Calculated properties

Q: What does optB88-vdW//r2SCAN+rVV10 give for the reaction Ru(tmm)(CO)3 → C7H5O3Ru* + H* (by C-H scission; Ru(tmm)(CO)3 = tricarbonyl(trimethylenemethane)ruthenium) at a full inhibitor layer of diethyl disulfide (bound by Et2S2 → 2 C2H5S*; 2.5 per nm²) on Ru (0001), bare (slab cell with a surface area of 1.57 nm²) (remark: not checked against measurements; an unconfirmed saddle; the inhibitors move aside, over an unknown barrier)?
A: The E_TS relative to the separated reactants is 0.55 eV, the activation barrier from the adsorbed state is 1.06 eV and the shift of the transition-state energy by the inhibitor, inhibited less uninhibited surface, each at its best site is 3.27 eV.

Task: estimate the rev-vdW-DF2//r2SCAN+rVV10 result for the reaction Ru(cymene)(chd) → Ru(chd)* + cymene* (Ru(cymene)(chd) = (1,3-cyclohexadiene)(p-cymene)ruthenium) at a full inhibitor layer of acetic acid (bound by AcOH → C2H3O2* + ½ H2; 5.6 per nm²), less one molecule per cell, on TiN(100) (clean surface) (slab cell with a surface area of 1.78 nm²) (remark: not checked against measurements; from a constrained structure, not a true saddle).
Answer: E_TS relative to the separated reactants 4.43 eV, activation barrier from the adsorbed state 5.31 eV and shift of the transition-state energy by the inhibitor, inhibited less uninhibited surface, each at its best site 4.41 eV

Task: estimate the rev-vdW-DF2//r2SCAN+rVV10 result for the reaction HfCl4 → HfCl3* + Cl* at a full inhibitor layer of 1,3-diisopropylimidazol-2-ylidene (bound by IiPr → IiPr*; 1.3 per nm²), less one molecule per cell, on Cu (111), bare (slab cell with a surface area of 1.48 nm²) (remark: not checked against measurements).
Answer: E_TS relative to the separated reactants -0.92 eV, activation barrier from the adsorbed state 0.19 eV, shift of the transition-state energy by the inhibitor, inhibited less uninhibited surface, each at its best site -0.28 eV and reaction energy to the adsorbed products, relative to the separated reactants -1.00 eV

Q: What does ωB97M-V//r2SCAN+rVV10 give for the reaction HfCl4 → HfCl3* + Cl* at a full inhibitor layer of 1-hexyne (bound by BuCCH + OH* → C6H9* + H2O; 5.0 per nm²), less one molecule per cell, on a-HfO2 with a surface OH coverage of 6.7 per nm² (slab cell with a surface area of 1.19 nm²) (remark: not checked against measurements; one patch of a glass that a learned potential made; the top may be a constrained point on the way into the layer)?
A: The E_TS relative to the separated reactants is -0.33 eV and the shift of the transition-state energy by the inhibitor, inhibited less uninhibited surface, each at its best site is 2.22 eV.

Task: estimate the r2SCAN+rVV10 result for the reaction WF6 → WF5* + F* at a full inhibitor layer of bis(dimethylamino)dimethylsilane (bound by SiMe2(NMe2)2 → SiC4H12N* + C2H6N*; 1.3 per nm²), less one molecule per cell, on W (110), bare (slab cell with a surface area of 1.48 nm²) (remark: not checked against measurements).
Answer: E_TS relative to the separated reactants -2.43 eV, activation barrier from the adsorbed state 0.53 eV and shift of the transition-state energy by the inhibitor, inhibited less uninhibited surface, each at its best site -0.33 eV

Q: What does HSE06-D3(BJ)//r2SCAN+rVV10 give for the reaction O-[C3H9Si]* + Ir(MeCp)(chd) → O-Ir(chd)* + [C3H9Si]MeCp (Ir(MeCp)(chd) = (1,3-cyclohexadiene)(methylcyclopentadienyl)iridium) at a full inhibitor layer of (dimethylamino)trimethylsilane (bound by SiMe3(NMe2) + H* → SiC3H9* + C2H7N; 0.7 per nm²) on SiOCH model surface of methylated a-SiO2 (2.8 Si-CH3/nm², 1.4 OH/nm²) (slab cell with a surface area of 1.45 nm²) (remark: not checked against measurements; a higher saddle may lie on the way; one patch of a glass that a learned potential made; the slab may have a lower form)?
A: The E_TS relative to the separated reactants is 2.88 eV and the activation barrier from the adsorbed state is 3.67 eV.

Task: estimate the r2SCAN+rVV10 result for the reaction MoO2Cl2 → MoOCl2* + O* at a full inhibitor layer of butanethiol (bound by BuSH → C4H9S* + ½ H2; 5.0 per nm²), less one molecule per cell, on Mo(110) with a (2×1) overlayer of 0.5 ML O in threefold hollow sites (slab cell with a surface area of 1.82 nm²) (remark: not checked against measurements; from a constrained structure, not a true saddle; the inhibitors move aside, over an unknown barrier; the reference layer relaxed to a lower form; the top may be a constrained point on the way into the layer).
Answer: E_TS relative to the separated reactants -0.21 eV and shift of the transition-state energy by the inhibitor, inhibited less uninhibited surface, each at its best site 1.98 eV